When Os2NaF11 (space group I4/mcm) is calculated with DFT (r2SCAN), the average Na Bader charge is 0.94 e, the average Os Bader charge is 2.76 e and the average F Bader charge is -0.59 e.